{"compound": "a-Al25Si12.5O62.5", "system": "Ga replacing Al", "method": "hybrid DFT (HSE06)", "remark": "this method missed its lab check; a learned potential made the glass; HSE06 spreads holes too much in silica", "site-to-site standard deviation of the vertical transition level (-1 → 0) relative to the valence band maximum [eV]": 0.23, "site-to-site standard deviation of the vertical transition level (-2 → -1) relative to the valence band maximum [eV]": 0.61}
{"compound": "amorphous 61.3Ga2O3–27.4Al2O3–11.3SnO2 (mol%)", "method": "r2SCAN+rVV10", "remark": "a learned potential made the glass", "mass density [g/cm3]": 4.88}
{"compound": "a-Ge30Sb13As12Te45", "method": "r2SCAN+rVV10", "remark": "a learned potential made the glass; this method failed its lab check; its conductivities tend to be low", "thermal conductivity (Allen-Feldman, 100 K) [W m-1 K-1]": 0.142, "thermal conductivity (Allen-Feldman, 150 K) [W m-1 K-1]": 0.148, "thermal conductivity (Allen-Feldman, 200 K) [W m-1 K-1]": 0.151, "thermal conductivity (Allen-Feldman, 250 K) [W m-1 K-1]": 0.152, "thermal conductivity (Allen-Feldman, 400 K) [W m-1 K-1]": 0.153, "thermal conductivity (Allen-Feldman, 500 K) [W m-1 K-1]": 0.154}
{"compound": "a-Zr33.33O66.67", "system": "interstitial O, mean over sites, Fermi level at the valence band's top, against O2 molecules", "method": "DFT (r2SCAN)", "remark": "the same calculation in HSE06 failed its lab check; a learned potential made the glass", "defect formation energy E_f in the +1 charge state [eV]": 0.03, "defect formation energy E_f in the 0 charge state [eV]": 0.51, "defect formation energy E_f in the -1 charge state [eV]": 1.94, "defect formation energy E_f in the -2 charge state [eV]": 2.67}